DFT results

According to r2SCAN, AuVO3 (space group Pnma) has a modulus of rigidity of 7 GPa and a modulus of elasticity of 16 GPa.
At the r2SCAN level, mu-YBO3 (space group C2/c) shows a modulus of rigidity of 51 GPa and a modulus of elasticity of 134 GPa.